Compound; Space group; Case; Theory; Remark; Surface energy σ [J/m²]
Nb2RhCo2(1 0 0) slab; No. 127; 10.1-Å-thick slab; BEEF-vdW; doubtful: it includes the strain energy of another functional's geometry; 2.67
D019 Ti3Sn; P63/mmc; (10-10) surface, 10.1 Å film; HSE06; doubtful: it includes the strain energy of another functional's geometry; 1.75
Co4NiIn5; P4/mmm; (110) surface, 8.7 Å film; HSE06; doubtful: it includes the strain energy of another functional's geometry; 0.41
HfS2 (hafnium disulfide); No. 227; (0 0 1) facet, 5.1-Å-thick slab; r²SCAN+D3(BJ); -; 0.73
TaW2Mo4(0 1 0) slab; No. 8; 4.7-Å-thick slab; HSE06; doubtful: it includes the strain energy of another functional's geometry; 3.93
Ru2RhAl3(1 1 0) slab; No. 123; 6.3-Å-thick slab; PET-OMat-S (machine-learned potential); -; 2.06
Nb2ZnAl3(10-10) slab; No. 194; 8.9-Å-thick slab; HSE06; doubtful: it includes the strain energy of another functional's geometry; 2.01
RuAs3; P-1; (001) surface, 11.6 Å film; SevenNet-l3i5 (machine-learned potential); -; 0.79
VNi(1 1 0) slab; No. 123; 8.8-Å-thick slab; MEAM (force field); -; 2.14
MgCoAs(1 1 0) slab; No. 62; 8.4-Å-thick slab; GGA-PBEsol; -; 1.52
YIr4Ga6(0 0 1) slab; No. 121; 13.8-Å-thick slab; LDA; doubtful: it includes the strain energy of another functional's geometry; 1.97
Hf3Zr2CN4(1 1 0) slab; No. 107; 6.8-Å-thick slab; PET-OMat-S (machine-learned potential); -; 1.21
Hf3P(1 1 0) slab; No. 82; 15.0-Å-thick slab; r²SCAN+SOC; doubtful: it includes the strain energy of another functional's geometry; 2.02
WO2 (tungsten dioxide); No. 225; (1 1 0) facet, 8.6-Å-thick slab; PET-OMAD-S (machine-learned potential); -; 1.77
PbSnSTe(0 1 0) slab; No. 8; 6.4-Å-thick slab; LDA; doubtful: it includes the strain energy of another functional's geometry; 0.56
LaAu2In2(1 0 0) slab; No. 139; 6.5-Å-thick slab; GGA-PBEsol; -; 0.99
Mo2CrRuN4; P-3m1; (10-10) surface, 4.9 Å film; HISS; doubtful: it includes the strain energy of another functional's geometry; 1.97
V2CoNi2Si4; P3m1; (11-20) surface, 7.5 Å film; MACE-MPA-0 (machine-learned potential); -; 1.61
Rh2AgZn3; P4/mmm; (101) surface, 11.5 Å film; r²SCAN; -; 1.81
CaCoNiSi2(1 0 0) slab; No. 119; 3.9-Å-thick slab; r²SCAN+rVV10; -; 1.83
Sr2Sn2Bi(1 1 0) slab; No. 65; 4.4-Å-thick slab; HSE06; doubtful: it includes the strain energy of another functional's geometry; 0.61
FeAs4(0 0 1) slab; No. 12; 9.3-Å-thick slab; HSE12s; doubtful: it includes the strain energy of another functional's geometry; 1.86
Ba3Cu2O5(0 1 0) slab; No. 71; 8.1-Å-thick slab; WC; doubtful: it includes the strain energy of another functional's geometry; 0.85
CdZnS2(1 0 0) slab; No. 31; 5.9-Å-thick slab; PET-OMat-S+D3(BJ) (machine-learned potential); -; 0.56
BaSi2 (barium disilicide); No. 212; (0 0 1) facet, 15.0-Å-thick slab; GGA-PBEsol; -; 0.85
BaFeP(1 0 0) slab; No. 129; 5.7-Å-thick slab; PET-OMat-S (machine-learned potential); -; 0.74
ScTi3(0 0 1) slab; No. 59; 5.2-Å-thick slab; GAM; doubtful: it includes the strain energy of another functional's geometry; 2.08
InAl3AsSb3(0 1 0) slab; No. 8; 6.5-Å-thick slab; PET-OMAD-S (machine-learned potential); -; 0.56
ZrRuIrAl(1 1 0) slab; No. 216; 8.8-Å-thick slab; HSEsol; doubtful: it includes the strain energy of another functional's geometry; 2.82
Rb2AgPS4(0 0 1) slab; No. 2; 10.1-Å-thick slab; r²SCAN+D4+SOC; doubtful: it includes the strain energy of another functional's geometry; 0.21
ZrTiGe2O8(1 0 0) slab; No. 35; 9.6-Å-thick slab; GGA-PBEsol; -; 1.01
MgZn2Te3(1 0 0) slab; No. 119; 4.4-Å-thick slab; HSE06; -; 0.24